Simulation summary

Task: estimate the PBEsol against the same mixture result for PaB12 (Fm-3m, No. 225) (compare: mixture).
Answer: energy in PBEsol above the mixture of its competing phases -62 meV per atom